DFT results

hexagonal WO$_3$ in #191 by PBE -> bulk modulus 177 GPa [measured: WO3 (P21/c): bulk modulus 27 GPa]